First-principles data

At the MACE-MPA-0 (machine-learned potential) level, Nb2MoRu4Ag [#123] shows a V/N of 16 Å³ per atom.

According to r2SCAN, K2SrI4 [#12] has a V/N of 47 Å³ per atom.